Simulation summary

With a collision-limit estimate on PBE0-D3(BJ), we obtain for the gas-phase reaction PCl5 → PCl4 + Cl (remark: not checked against measurements) a log10 of an upper bound on the high-pressure rate constant in s⁻¹ (200 °C) of -6.6, a log10 of an upper bound on the high-pressure rate constant in s⁻¹ (300 °C) of -2.2 and a log10 of an upper bound on the high-pressure rate constant in s⁻¹ (400 °C) of 0.8. With a collision-limit estimate on CCSD(T)//PBE0-D3(BJ), we obtain for the gas-phase reaction Ni(C2Me2)(CO)3 → Ni(C2Me2)(CO)2 + CO (C2Me2: 2-butyne) (remark: not checked against measurements) a log10 of an upper bound on the high-pressure rate constant in s⁻¹ (200 °C) of 10.9, a log10 of an upper bound on the high-pressure rate constant in s⁻¹ (300 °C) of 11.9 and a log10 of an upper bound on the high-pressure rate constant in s⁻¹ (400 °C) of 12.5. Calculations on the gas-phase reaction Ni(acac)2 → Ni(acac) + acac (acac: acetylacetonato) with a collision-limit estimate on ωB97M-V//PBE0-D3(BJ) (remark: not checked against measurements; spin-contaminated; a ground state's spin is unsure) yield a log10 of an upper bound on the high-pressure rate constant in s⁻¹ (200 °C) of -18.2, a log10 of an upper bound on the high-pressure rate constant in s⁻¹ (300 °C) of -11.2 and a log10 of an upper bound on the high-pressure rate constant in s⁻¹ (400 °C) of -6.3. With a collision-limit estimate on ωB97M-V//PBE0-D3(BJ), we obtain for the gas-phase reaction MoO2Cl2(thf) → MoO2Cl2 + THF (thf: tetrahydrofuran) (remark: not checked against measurements) a log10 of an upper bound on the high-pressure rate constant in s⁻¹ (200 °C) of 12.5. With a collision-limit estimate on CCSD(T)//PBE0-D3(BJ), we obtain for the gas-phase reaction Fe(dmbd)(CO)3 → Fe(dmbd)(CO)2 + CO (dmbd: 2,3-dimethylbutadiene) (remark: not checked against measurements; a ground state's spin is unsure; a large T1 diagnostic) a log10 of an upper bound on the high-pressure rate constant in s⁻¹ (200 °C) of -3.7, a log10 of an upper bound on the high-pressure rate constant in s⁻¹ (300 °C) of 0.4 and a log10 of an upper bound on the high-pressure rate constant in s⁻¹ (400 °C) of 3.2. With a collision-limit estimate on PBE0-D3(BJ), we obtain for the gas-phase reaction [Ga(NHtBu)3]2 → 2 Ga(NHtBu)3 (remark: not checked against measurements) a log10 of an upper bound on the high-pressure rate constant in s⁻¹ (200 °C) of 3.8, a log10 of an upper bound on the high-pressure rate constant in s⁻¹ (300 °C) of 7.0 and a log10 of an upper bound on the high-pressure rate constant in s⁻¹ (400 °C) of 9.2. Calculations on the gas-phase reaction Zr(MeCp)(OiPr)3 → Zr(MeCp)(OiPr)2 + OiPr with a collision-limit estimate on ωB97M(2)//PBE0-D3(BJ) (remark: not checked against measurements) yield a log10 of an upper bound on the high-pressure rate constant in s⁻¹ (200 °C) of -30.7, a log10 of an upper bound on the high-pressure rate constant in s⁻¹ (300 °C) of -21.9 and a log10 of an upper bound on the high-pressure rate constant in s⁻¹ (400 °C) of -15.7. With a collision-limit estimate on ωB97M(2)//PBE0-D3(BJ), we obtain for the gas-phase reaction [InMe2(SH)]2 → 2 InMe2(SH) (remark: not checked against measurements) a log10 of an upper bound on the high-pressure rate constant in s⁻¹ (200 °C) of 4.7, a log10 of an upper bound on the high-pressure rate constant in s⁻¹ (300 °C) of 7.5 and a log10 of an upper bound on the high-pressure rate constant in s⁻¹ (400 °C) of 9.4. Calculations on the gas-phase reaction SiMe3(NiPr2) → SiMe3 + NiPr2 with a collision-limit estimate on CCSD(T)//PBE0-D3(BJ) (remark: not checked against measurements) yield a log10 of an upper bound on the high-pressure rate constant in s⁻¹ (200 °C) of -22.3, a log10 of an upper bound on the high-pressure rate constant in s⁻¹ (300 °C) of -14.9 and a log10 of an upper bound on the high-pressure rate constant in s⁻¹ (400 °C) of -9.8. With a collision-limit estimate on CCSD(T)//PBE0-D3(BJ), we obtain for the gas-phase reaction MoCl4(NCMe)2 → MoCl4(NCMe) + MeCN (NCMe: acetonitrile) (remark: not checked against measurements; at the collision or kT/h limit) a log10 of an upper bound on the high-pressure rate constant in s⁻¹ (300 °C) of 13.1. Calculations on the gas-phase reaction SiH3(StBu) → SiH3 + StBu with a collision-limit estimate on PBE0-D3(BJ) (remark: not checked against measurements) yield a log10 of an upper bound on the high-pressure rate constant in s⁻¹ (200 °C) of -19.7, a log10 of an upper bound on the high-pressure rate constant in s⁻¹ (300 °C) of -13.0 and a log10 of an upper bound on the high-pressure rate constant in s⁻¹ (400 °C) of -8.4. Calculations on the gas-phase reaction ZrCl3 → ZrCl2 + Cl with a collision-limit estimate on ωB97M(2)//PBE0-D3(BJ) (remark: not checked against measurements; a ground state's spin is unsure) yield a log10 of an upper bound on the high-pressure rate constant in s⁻¹ (200 °C) of -39.5, a log10 of an upper bound on the high-pressure rate constant in s⁻¹ (300 °C) of -29.7 and a log10 of an upper bound on the high-pressure rate constant in s⁻¹ (400 °C) of -22.7.